Computed values

[M05-2X] Cd1 In1 Li1 Se3 (Cm), biaxial ε∥ = +2.4%, (001) plane: computed electronic band gap = 4.2 eV
[DFT (r2SCAN)] Se2 Ta1 Te2 W1 (P3m1), biaxial ε∥ = -1%, (0001) plane: near-Fermi-level density of states (DOS, window half-width ≈ 0.2 eV) = 0.472 states/eV per atom